DFT results

Calculations on the (210) surface of cubic RbNiF3 [Pm-3m] (ending in 0.5 F (out of RbF) over NiF1.5 (out of NiF2) and RbF, from the bulk band edges) with r2SCAN+U yield an ionization potential (IP) of 7.8 eV.

With PBE0, we obtain for Hf on Y's site next to a vacancy of Y in cubic Y2O3 [Ia-3] (remark: the host may rearrange around Hf_Y–v_Y(+1)) a pair binding energy for $\mathrm{Hf_{Y}}^{•}$ + $\mathrm{Vac_{Y}}^{×}$ ⇌ ($\mathrm{Hf_{Y}}$–$\mathrm{Vac_{Y}}$)$^{•}$ (positive if bound) of 0.34 eV.

Calculations on sulfur at the oxygen position in zeta-Nb$_{2}$O$_{5}$ (8f site at (0.11, 0.45, 0.97)) with DD-RSH-CAM (remark: further charges may be stable) yield a charge-state transition level (0/+4) referenced to the VBM of 3.37 eV and a charge-state transition level (0/+4) under the CBM of 1.54 eV.

With r2SCAN with HSE06 band edges, we obtain for carbon at the oxygen position in α-MgSO$_{4}$ (8f (0, 0.25, 0.06), growth conditions giving the lowest defect formation energy) a midgap formation energy of 6.02 eV.